Computed values

Calculations on BiInS2 (101) [#63] with DFT-r2SCAN yield a surface energy of 0.20 J/m2.
Calculations on RaF2 [Fm-3m] with AFQMC on cohesion (with the RPA's size correction) yield an E_coh (AFQMC) of 5.111 eV per atom and a fraction of the cohesive energy due to electron correlation of 26 %.
Calculations on yttrium orthoaluminate (YAlO3) [#62] with a learned potential, quasi-harmonic to first order, on a structure that the potential relaxed and DFT didn't yield an average linear thermal expansion coefficient at 300 K (machine-learning potential) of 6.5 ×10⁻⁶ K⁻¹, a mean linear thermal expansion coefficient from 300 to 1000 K predicted by a machine-learning potential of 8.3 ×10⁻⁶ K⁻¹, a Grüneisen parameter γ at 300 K (MLIP) of 1.39, a MLIP-predicted isochoric thermal pressure coefficient at 300 K of 4.06 MPa/K, a lattice thermal expansion coefficient (1/a)(da/dT) at 300 K with an ML potential of 2.7 ×10⁻⁶ K⁻¹ and an αb (300 K, MLIP) of 8.0 ×10⁻⁶ K⁻¹. Experiment gives it a linear thermal expansion coefficient of 9 10⁻⁶/K (perovskite, single crystal) and a linear thermal expansion coefficient of 8.2 10⁻⁶/K.
With DFT-r2SCAN, we obtain for the (11-20) surface of Hf5ZnSb3 [P63/mcm] a work function φ of 3.76 eV.